Compound, Space group, System, Theory, Remark, Result
Zr2AlC MAX phase, "P6_3/mmc, no. 194", "neutral Zr monovacancy, 32-atom supercell", GGA-PBEsol, -, density of states within about 0.4 eV of the Fermi level 0.534 states/eV per atom
Ta2Hf2CN3, "P-6m2, no. 187", "Zr incorporated on the Hf sublattice, 1/8 substitution", r2SCAN meta-GGA, -, density of states within about 0.4 eV of the Fermi level 0.297 states/eV per atom
GaCCl, P-3m1, -, GGA-PBE, -, density of states within about 0.4 eV of the Fermi level 0.127 states/eV per atom
Ti2PtNiSi4, "Pm, no. 6", "Bi incorporated on the Si sublattice (site 2 of 4), Bi doping level: 12.5%", GGA-PBE, -, density of states within about 0.4 eV of the Fermi level 0.635 states/eV per atom
GeP3, R-3m, -, r2SCAN meta-GGA, -, density of states within about 0.4 eV of the Fermi level 0.199 states/eV per atom
ordered PtPdGe0.5Si0.5, "Pmmm, no. 47", "neutral antisite Pt on the Si sublattice, 24-atom supercell", GGA-PBEsol, -, density of states within about 0.4 eV of the Fermi level 0.388 states/eV per atom
HfZrCN, R3m, "neutral Hf vacancy, 28-atom cell", GGA-PBE, -, density of states within about 0.4 eV of the Fermi level 0.168 states/eV per atom
alpha-Nb2C, "Pnma, no. 62", "neutral Nb self-interstitial, 24-atom supercell", WC, -, density of states within about 0.4 eV of the Fermi level 0.480 states/eV per atom
O1-CoO2, "P-3m1, no. 164", -, DFT-LDA, -, density of states within about 0.4 eV of the Fermi level 0.888 states/eV per atom; spin polarisation near the Fermi level -33.26 %; largest spin moment on one atom 0.526 μB
Mo, "Im-3m, no. 229", "substitutional W, W doping level: 3.12%", GGA-PBEsol, doubtful, density of states within about 0.4 eV of the Fermi level 0.676 states/eV per atom
La2NiSi3, "P-6m2, no. 187", -, DFT-LDA, -, density of states within about 0.4 eV of the Fermi level 0.706 states/eV per atom
HfZr3CN3, "Amm2, no. 38", "Pb incorporated on the Hf sublattice, 1/4 substitution", GGA-PBEsol, -, density of states within about 0.4 eV of the Fermi level 0.278 states/eV per atom